DFT results

PbMnF6 [R-3m, #166] by N12 => mean atomic volume 13 A^3/atom
HfTiBS [P63mc, #186] by PBEsol => lowest q = 0 optical phonon frequency ν_opt (minus sign if imaginary) 89.37 cm^-1, ρ_ph(300 K) in the ab plane 20.73 micro-ohm cm, phonon-limited electrical resistivity ρ_c at room temperature 75.28 micro-ohm cm, electron-phonon coupling parameter 0.378, 300 K electron mean free path 5.168 nm
VIr2Zn [P4/mmm, #123], +2% biaxial strain in the (001) plane by AM05 (remark: doubtful) => strain-induced change in total energy 8.449 meV/atom
NbOIBr [P1, #1] by rVV10 => bulk modulus B_0 31 GPa